formula, space group, case, method, remark, result, experimental value
wurtzite InN, P63mc, "(10-10) surface, 12.4 Å film", HSEsol, -, theoretical smallest direct gap 0.853 eV, "bulk InN (P63mc): band gap 0.7 eV (300 K, direct)"
K5Cl4Br, R-3m, "(11-20) surface, 9.1 Å film", GGA-PBE, -, electron affinity 1.6 eV, -
TaNbC2, P-6m2, "P substituting for C (next to 3 Nb and 3 Ta), under +1.5% of biaxial strain in the (0001) plane, 25% P", BLYP, -, density of states within about 0.4 eV of the Fermi level 0.633 states/eV per atom, -
TiSi, Cmmm, "(010) surface, 8.4 Å film", GGA-PBE, -, mean distance to the nearest neighbour 2.641 Å; distance between the film's outermost nuclei 6.284 Å; shortest distance between two atoms 2.640 Å, -
La3LuO6, Cm, -, LDA, -, lowest optical phonon at the zone centre (negative if imaginary) 73.16 cm⁻¹, -
Cd3S2Se, Imm2, "(100) surface, 8.4 Å film", LDA, doubtful: it includes the strain energy of another functional's geometry, surface energy 0.5 J/m2, -
K2PbSiTe4(0 1 0), #12, 8.4 Å slab, GGA-PBE, -, ionization energy 4.5 eV, -
magnesium phosphide, #164, "neutral vacant Mg site (6-fold site), 30-atom simulation cell, Mg-rich chemical potentials", SevenNet-l3i5 (machine-learned potential), -, formation energy 1.6 eV, -